r2SCAN meta-GGA gives Y at the Mo position in MoAl5 in C2/c (1/6 substitution) a unit cell dimension a of 8.592 Å, a b lattice parameter of 4.962 Å, a lattice constant c of 9.289 Å, an average distance from the dopant site to its 12 nearest neighbors of 2.894 Å and a volumetric strain based on volume per atom of 3.594 %. r2SCAN meta-GGA gives Li at the Hg position in Rb2HgO2 in I4/mmm (1/9 substitution) a unit cell dimension a of 4.123 Å, a lattice constant c of 14.21 Å, an average distance from the dopant site to its 2 nearest neighbors of 1.789 Å and a volumetric strain based on volume per atom of -0.829 %. r2SCAN meta-GGA predicts that Bi at the Sn position (site 1 of 2) in MgHgSn2As4 in I-4 (1/8 substitution) has a unit cell dimension a of 6.139 Å, a lattice constant c of 12.07 Å, an average distance from the dopant site to its 4 nearest neighbors of 2.788 Å and a volumetric strain based on volume per atom of 1.333 %. HSE06 hybrid DFT predicts that Mo substituting for Ga in delafossite CuGaO2 in R-3m (25% Mo) has a unit cell dimension a of 3.060 Å, a lattice constant c of 17.10 Å, an average distance from the dopant site to its 6 nearest neighbors of 2.100 Å and a volumetric strain based on volume per atom of 4.746 %.